DFT results

Q: What does rev-vdW-DF2 give for ZrTiSi (I4/mmm)?
A: The formation energy from the elements is -0.78 eV atom⁻¹.